Computed values

- interstitial carbon impurity at the Σ17 asymmetric grain boundary (1 5̄ 5)/(7̄ 1̄ 1) in body-centred cubic molybdenum, misorientation angle 61.9°, stability rank 3 (of 64 sites, from the most stable down) by ML interatomic potential, 0.71 solute atoms per nm² of area: DFT (r2SCAN) nearest-neighbour C–Mo spacing (minimum) 2.19 angstrom, q_Bader(C solute) -1.47 e, atomic volume of the C solute (Voronoi) 10.5 Å³